Simulation summary

At the CCSD(T)//ωB97X-D3(BJ) level, the gas-phase electron-impact dissociative ionization e + GeH4 → GeH3⁺ + H + 2e (remark: not checked against measurements) shows a thermodynamic threshold energy at 0 K of 11.58 eV.

According to optB88-vdW//rev-vdW-DF2, the reaction CH3C(CH2)CC(CH2)CH3* + O* → CH3C(CH)CC(CH2)CH3* + OH* on Ru(10-11) (remark: not checked against measurements) has a ΔEr (each adsorbed species calculated separately) of 0.19 eV.

According to B2GP-PLYP-D3(BJ)//ωB97X-D3(BJ), the gas-phase dissociation W(PF3)3 → W(PF3)2 + PF3 (remark: not checked against measurements) has an energy required to break the bond at T = 0 K of 3.19 eV.

According to ωB97M-V/SMD//B3LYP-D4, the first transition state in the aqueous cleavage of the Si-N bond of Si(NH2)3-N(SiH3)2 (a cluster model of silicon nitride) by HF with HCl (3 further explicit waters, etchant at 1 mol/L, its parts already together, associative path; at this point: Si-O forms) has a Wiberg index of the scissile Si–N bond to the leaving group of 0.83, an IAO net charge q(Si) of the central atom of 1.75 e, a charge of the departing N atom in the intrinsic atomic orbital basis of -1.32 e and a Wiberg bond index of the forming Si–O bond of 0.10.

According to r2SCAN-D4//PBE0-D3(BJ), the gas-phase reaction SnH3(OMe) → SnH2 + MeOH (remark: not checked against measurements) has a ΔH‡ (298 K), one step of 173.2 kJ mol⁻¹.

According to rev-vdW-DF2, the elementary step CH3CH(CH2)NCHCNC(CH2)CH2* + * → CH3CH(CH)NCHCNC(CH2)CH2* + H* on Ni(111) has a length of the breaking C-H bond in the transition state of 1.68 angstrom, a transition-state imaginary-mode wavenumber with immobile slab atoms, sign dropped of 842 cm⁻¹, a net charge on the adsorbate at the saddle point (Bader partitioning) of -1.24 e and a ZPVE correction to the forward barrier height of -0.14 eV.

At the r2SCAN+rVV10 level, an isolated slab with 6 metal-atom layers built from bulk ferroelectric Pca21 Hf0.5Zr0.5O2 in the (001) orientation (polar axis c, Hf and Zr in alternate planes, with 1 × (OH⁻ added on the positive face and H⁺ added on the negative face) per 26 Å² cell) (remark: not checked against measurements) shows an ECoN in cation layer 1 (numbered from the positive face of the polarization) of 5.5, an ECoN in cation layer 2 (numbered from the positive face of the polarization) of 6.8, an ECoN in cation layer 3 (numbered from the positive face of the polarization) of 6.8, an ECoN in cation layer 4 (numbered from the positive face of the polarization) of 6.8, an ECoN in cation layer 5 (numbered from the positive face of the polarization) of 6.7 and an ECoN in cation layer 6 (numbered from the positive face of the polarization) of 5.7.

According to ωB97X-D3(BJ), gaseous Hf(C2H5)Cl3 has a dipole moment μ of 1.47 D.

At the optB88-vdW//rev-vdW-DF2 level, SiH2N(C(CH3)(NCH3))(CH3)* → SiHN(C(CH3)(NCH3))(CH3)* + H* on the Si-terminated IrSi(011) surface (b < a < c) (remark: the same calculation in rev-vdW-DF2 missed its lab check; the saddle has no imaginary mode on a rigid slab; the barrier may be too low, as DFT didn't follow the whole path) shows an energy barrier for the surface reaction from the adsorbed initial state of 0.31 eV.

According to LAK on r2SCAN geometries, an O atom (of a hydroxyl; neighbours In at 2.13 Å (which has 5 O), In at 2.21 Å (5 O), In at 2.47 Å (6 O); H at 1.006 Å; 1.01 Å from the defect) at an O vacancy holding two H (charge +2; as one H on metal and a hydroxyl; the missing O was bonded to 3 In; nearest metals In at 2.0 Å, In at 2.3 Å, In at 2.6 Å, In at 2.9 Å and In at 3.3 Å) in amorphous oxide with a metal composition of In:Ga:Zn = 5:1:6 (remark: such values missed their lab check; a learned potential made the glass; the sign means little, as η is near 1) has an electric quadrupole coupling constant C_Q of the O-17 nucleus of -4.12 MHz and an EFG asymmetry parameter η of 0.80.

At the r2SCAN+rVV10 level, a shorted capacitor of wurtzite Al0.67Sc0.33N (0001) between Pt(111) electrodes (8 cation planes thick, ordered alloy with zigzag chains of the rarer cation, fcc Pt strained to fit the film, abrupt single-domain model, with Si in place of all the outermost cations at its top interface, polarized toward the top interface, planes counted from the interface that the polarization points away from) (remark: not checked against measurements; an electrode reconstructed) shows an average Bader charge of the cations in cation plane 7 of 2.24 e and an average Bader charge of the cations in cation plane 8 of 2.55 e.

According to r2SCAN+rVV10, the reaction C2H5* → H* + C2H4(g) (β-hydride elimination; the group's β H atom goes to the Ge atom that bore the alkyl) at the two atoms of one dimer (Ge-C2H5 and Ge-H) on otherwise H-covered Si(001)-2×1, with its top layer of Ge (2.36 nm² cell) has a zero-point vibrational energy (ZPVE) correction to the reaction energy for forming the separated products of -0.19 eV.

At the r2SCAN+rVV10 level, Lu-doped layered hexagonal Al0.75Sc0.25N (8.33% of cation sites, layers held flat) (stress-free, one quasi-random Al32Sc12Lu4N48 cell) shows an Al effective coordination number of 4.5, a mean bond distance of Al to its bonded neighbours of 1.977 angstrom, a Lu effective coordination number of 4.9, a mean bond distance of Lu to its bonded neighbours of 2.174 angstrom, a Sc effective coordination number of 4.8 and a mean bond distance of Sc to its bonded neighbours of 2.113 angstrom.

According to rev-vdW-DF2, the reaction TiF4* → TiF3* + F* on Si-terminated C54-TiSi2(111) precovered with 17.6 Ti per nm² (1.36 nm² cell) (remark: this method missed its lab check on clean surfaces' barriers; the program warned about an electronic state; the saddle has no imaginary mode on a rigid slab) has an energy barrier for the surface reaction from the adsorbed initial state of 0.12 eV.

At the r2SCAN ΔSCF level, a vacancy of O next to a vacancy of Sn in rutile SnO2 [P42/mnm] (charge -2, atom: Sn with 5 O at 1.93 to 2.10 Å, 2.3 Å from the defect) (remark: such values missed their lab check, which had only other elements) shows a Sn 3d core-electron binding energy shift (ΔCEBE) relative to the pristine lattice of -0.41 eV, a Sn 3d initial-state CLS vs. defect-free bulk of -0.33 eV and a final-state contribution to the Sn 3d core-level shift relative to the perfect crystal of -0.08 eV.

According to r²SCAN, near-interface oxygen vacancy in a-Al2O3/a-InGaZn4O7 (2.6 Å into the amorphous InGaZn4O7 from interface 2, at a site bonded to 3 In, Fermi level at the VBM of amorphous InGaZn4O7, against O2 molecules) (remark: one site in one model; not checked against measurements) has an E_f (q = +1) of 2.25 eV and an E_f (q = 0) of 3.72 eV.